Simulation summary

Li₃Sc₂TiS₆ (C2/m) | hybrid DFT (HSE06) | maximum absolute site-projected moment within Ti spheres: 0.80 Bohr magnetons